formula	space group	case	method	result
Ta2O5	C2/m, No. 12	+2% biaxial strain parallel to (100)	DFT (PBE)	maximum distance from O to its first-shell neighbors 2.074 Å; perpendicular strain ε⊥ along the (100) normal -1.138 %
cubic CsPbBr3	Pm-3m, No. 221	-0.75% biaxial strain parallel to (001)	LAK	average electron effective mass 0.25 m0